Calculated properties

Task: estimate the HSE06 result for CaSbSr in I4/mmm, no. 139.
Answer: theoretical smallest direct gap 0.772 eV